Computed values

[HSE06] B4 ZnO, Cu-vacancy pair (Cu_Zn–V_Zn), charge 0, spin 3/2, about C1 symmetry, nucleus: Zn with 4 O at 1.94 to 2.00 Å, 5.63 Å from the atom with the most spin (remark: sensitive to the k-mesh): quadrupole coupling constant of ⁶⁷Zn = 17.2 MHz, asymmetry parameter η = 0.47, local spin population from Voronoi analysis = 0.004 electrons, s-projected spin magnetization within the atom's PAW sphere = -0.005 electrons, p-orbital spin population in the atom's PAW sphere = -0.007 electrons, d-projected spin magnetization within the atom's PAW sphere = 0.015 electrons
[r2SCAN on HSE06 geometries] InGaZnO4 (space group P2/m, no. 10), F-N pair (F_O–N_O), Ga and Zn ordered in rows, charge +1, spin 1/2, on the O site with 2 Ga and 2 Zn at a mean 2.03 Å and the O site with 3 In and 1 Zn at a mean 2.12 Å, about Cs symmetry, nucleus: Zn with 4 O at 1.94 to 2.02 Å, 2.57 Å from the atom with the most spin: quadrupole coupling constant of ⁶⁷Zn = 8.73 MHz, local spin population from Voronoi analysis = 0.017 electrons
[PBEsol on HSE06 geometries] c-In2O3, substitutional Zn impurity at the In site, charge +1, spin 1, on the In site with 6 O at a mean 2.19 Å, about C2 symmetry, nucleus: Zn with 4 O at 1.97 to 2.11 Å, part of the defect, 2.6 Å from the atom with the most spin (remark: a lower, rearranged state exists): quadrupole coupling constant of ⁶⁷Zn = -6.98 MHz, local spin population from Voronoi analysis = 0.040 electrons
[r2SCAN on HSE06 geometries] diamond cubic Si, B-Zn pair (B_Si–Zn_Si), charge 0, spin 1/2, about Cs symmetry, nucleus: Zn with 3 Si at 2.34 to 2.42 Å, part of the defect, 2.42 Å from the atom with the most spin (remark: the ground state is unsure; probably depends on the cell's size): quadrupole coupling constant of ⁶⁷Zn = 51.4 MHz, local spin population from Voronoi analysis = 0.095 electrons